{"formula": "bare TiN(100)", "case": "reaction [C6H6N]* + Ru(EtCp)2 → EtCp* + [C6H6N]Ru(EtCp) (Ru(EtCp)2 = bis(ethylcyclopentadienyl)ruthenium) at a full inhibitor layer of aniline (bound by aniline → C6H6N* + ½ H2; 4.5 per nm²), 1.78 nm² cell, gas at 10 Pa", "xc": "transition-state theory on optB88-vdW//r2SCAN+rVV10", "remark": "not checked against measurements; from a constrained structure, not a true saddle; the final products' energy is unknown; with estimated vibrations", "log10 of the net rate per site in s⁻¹, ignoring competing reactions (150 °C)": -74.7, "log10 of the net rate per site in s⁻¹, ignoring competing reactions (250 °C)": -60.6, "log10 of the net rate per site in s⁻¹, ignoring competing reactions (350 °C)": -51.0}
{"formula": "a-SiO2 with an OH site density of 4.1 sites/nm²", "case": "reaction O-H* + MoO2Br2 → O-MoO2Br* + HBr, cell footprint 1.45 nm², gas pressure set to 10 Pa", "xc": "transition-state theory on HSE06-D3(BJ)//r2SCAN+rVV10", "remark": "r2SCAN+rVV10 missed its lab check on sticking probabilities; one patch of a glass that a learned potential made; the slab has a lower form", "log10 of the net rate per site in s⁻¹, ignoring competing reactions (150 °C)": -0.2, "log10 of the net rate per site in s⁻¹, ignoring competing reactions (250 °C)": -0.4, "log10 of the net rate per site in s⁻¹, ignoring competing reactions (350 °C)": -0.6, "log10 of the net rate per site in s⁻¹, ignoring competing reactions (450 °C)": -0.6}
{"formula": "amorphous Al2O3 (7.2 OH per nm²) with Mo(NMe2)4 chemisorbed at a surface O-H site as O-Mo(NMe2)3* after loss of one dimethylamine molecule", "case": "reaction Mo(NMe2)3* + H2 → MoH(NMe2)2* + HNMe2, cell footprint 1.11 nm², gas pressure set to 10 Pa", "xc": "transition-state theory on rev-vdW-DF2//r2SCAN+rVV10", "remark": "not checked against measurements; a spin crossing wasn't calculated; a structure isn't fully relaxed; its electronic state is in doubt; one patch of a glass that a learned potential made; the path was followed in a higher electronic state; the precursor's own reaction is doubtful; the slab has a lower form", "log10 of the net rate per site in s⁻¹, ignoring competing reactions (150 °C)": -5.5, "log10 of the net rate per site in s⁻¹, ignoring competing reactions (250 °C)": -3.4, "log10 of the net rate per site in s⁻¹, ignoring competing reactions (350 °C)": -2.4, "log10 of the net rate per site in s⁻¹, ignoring competing reactions (450 °C)": -1.6}
{"formula": "clean Cu(111) surface", "case": "reaction Ru(EtCp)2 → C14H17Ru* + H* (by C-H scission; Ru(EtCp)2 = bis(ethylcyclopentadienyl)ruthenium) at a full inhibitor layer of iodoethane (bound by EtI → C2H5* + I*; 2.7 per nm²), less one molecule per cell,, cell footprint 1.48 nm², gas pressure set to 10 Pa", "xc": "transition-state theory on r2SCAN+rVV10", "remark": "not checked against measurements; an unconfirmed saddle; assumes that the H is carried off; with estimated vibrations", "log10 of the net rate per site in s⁻¹, ignoring competing reactions (150 °C)": 1.5, "log10 of the net rate per site in s⁻¹, ignoring competing reactions (250 °C)": 1.1, "log10 of the net rate per site in s⁻¹, ignoring competing reactions (350 °C)": 0.9}
{"formula": "Cu2O(100) with bridging OH at an areal density of 5.6/nm², standing in for copper's native oxide", "case": "reaction O-H* + AlMe3 → O-AlMe2* + CH4 (AlMe3 = trimethylaluminium), cell footprint 1.43 nm², gas pressure set to 10 Pa", "xc": "transition-state theory on r2SCAN+rVV10", "remark": "this method missed its lab check on sticking probabilities", "log10 of the net rate per site in s⁻¹, ignoring competing reactions (150 °C)": 4.5, "log10 of the net rate per site in s⁻¹, ignoring competing reactions (250 °C)": 4.4, "log10 of the net rate per site in s⁻¹, ignoring competing reactions (350 °C)": 4.4, "log10 of the net rate per site in s⁻¹, ignoring competing reactions (450 °C)": 4.3}
{"formula": "aminated m-HfO2(001) with 3.8 bridging NH2/nm² and 3.8 bridging OH/nm²", "case": "reaction O-H* + SiMe3(NMe2) → O-SiMe3* + HNMe2 (SiMe3(NMe2) = (dimethylamino)trimethylsilane), cell footprint 1.06 nm², gas pressure set to 10 Pa", "xc": "transition-state theory on r2SCAN+rVV10", "remark": "this method missed its lab check on sticking probabilities; a lower path may exist; the slab has a lower form; with estimated vibrations", "log10 of the net rate per site in s⁻¹, ignoring competing reactions (150 °C)": -20.9, "log10 of the net rate per site in s⁻¹, ignoring competing reactions (250 °C)": -17.4, "log10 of the net rate per site in s⁻¹, ignoring competing reactions (350 °C)": -15.0, "log10 of the net rate per site in s⁻¹, ignoring competing reactions (450 °C)": -13.2}
{"formula": "amorphous Si3N4, surface groups: 4.3 NH2/nm² + 4.3 NH/nm²", "case": "reaction [C5HF6O2]* + HfCp(NMe2)3 → NMe2* + [C5HF6O2]Hf(C5H5)(NMe2)2 (HfCp(NMe2)3 = (cyclopentadienyl)tris(dimethylamido)hafnium) at a full inhibitor layer of hexafluoroacetylacetone (enol) (bound by Hhfac + NH2* → C5HO2F6* + NH3; 1.7 per nm²), cell footprint 1.16 nm², gas pressure set to 10 Pa", "xc": "transition-state theory on optB88-vdW//r2SCAN+rVV10", "remark": "not checked against measurements; a higher saddle may lie on the way; its edge-sharing tetrahedra may be unusually reactive; one patch of a glass that a learned potential made; the slab has a lower form; with estimated vibrations", "log10 of the net rate per site in s⁻¹, ignoring competing reactions (150 °C)": -29.1, "log10 of the net rate per site in s⁻¹, ignoring competing reactions (250 °C)": -24.4, "log10 of the net rate per site in s⁻¹, ignoring competing reactions (350 °C)": -21.1}
{"formula": "clean Mo(110) surface", "case": "reaction Mo(NtBu)2(NMe2)2 → Mo(NtBu)2(NMe2)* + NMe2* (Mo(NtBu)2(NMe2)2 = bis(tert-butylimido)bis(dimethylamido)molybdenum) at a full inhibitor layer of bis(dimethylamino)dimethylsilane (bound by SiMe2(NMe2)2 → SiC6H17N2* + ½ H2; 2.0 per nm²), cell footprint 1.54 nm², gas pressure set to 10 Pa", "xc": "transition-state theory on r2SCAN+rVV10", "remark": "not checked against measurements; a higher saddle may lie on the way; a product has no bond to the surface, and might desorb; an unconfirmed saddle; the inhibitors move aside, over an unknown barrier; with estimated vibrations", "log10 of the net rate per site in s⁻¹, ignoring competing reactions (150 °C)": -38.2, "log10 of the net rate per site in s⁻¹, ignoring competing reactions (250 °C)": -32.4, "log10 of the net rate per site in s⁻¹, ignoring competing reactions (350 °C)": -28.3}